Computed values

transition-state theory on HSE06-D3(BJ)//r2SCAN+rVV10 run on amorphous SiO2 surface with an OH density of 4.1 nm⁻², reaction O-H* + Hf(OiPr)4 → O-Hf(OiPr)3* + iPrOH (Hf(OiPr)4 = tetraisopropoxohafnium) at a full inhibitor layer of acetic acid (bound by AcOH + OH* → C2H3O2* + H2O; 3.4 per nm²), less one molecule per cell,, at a gas pressure of 10 Pa, in a 1.45 nm² simulation cell (remark: not checked against measurements; one patch of a glass that a learned potential made; the separated products may be too high; the slab has a lower form; with estimated vibrations) finished: Ea for desorption of the gaseous product (Arrhenius, 250 °C) = 0.72 eV, 250 °C desorption rate constant of the gaseous product, as log10(k/s⁻¹) = 10.7